Within r2SCAN meta-GGA, FeIr2Pt(100) surface [I-4m2, tetragonal] (7.6 Å thin film) (remark: doubtful: it includes the strain energy of another functional's geometry) is found to have a γ_surf of 2.57 J/m². Within PET-MAD-S 1.6 (machine-learned potential), MgLaIr2Ge2(10-10) surface [P-3m1, trigonal] (15.0 Å thin film) is found to have a γ_surf of 1.79 J/m². The (110) surface of Y5AgIn4 [P4/mmm] (10.0 Å film) was studied in BLYP (remark: doubtful: it includes the strain energy of another functional's geometry), where its γ_surf equals 0.67 J/m². Sc4PdIn3(110) surface [P4/mmm, tetragonal] (4.6 Å thin film) was studied in DFT (PBEsol), where its γ_surf equals 1.18 J/m². Within GAM, K2Li2ThS4(010) surface [C2/m, monoclinic] (6.2 Å thin film) (remark: doubtful: it includes the strain energy of another functional's geometry) is found to have a γ_surf of 0.63 J/m². The (101) surface of Hf5Ru4Zn [P4/mmm] (12.6 Å film) was studied in MACE-MPA-0 (machine-learned potential), where its γ_surf equals 2.38 J/m². The (11-20) surface of InNiO3 [R3c] (7.8 Å film) was studied in PET-OMat-S (machine-learned potential), where its γ_surf equals 1.04 J/m². RbGeO6I(11-20) surface [P312, trigonal] (7.6 Å thin film) was studied in DFT (PBEsol), where its γ_surf equals 0.85 J/m².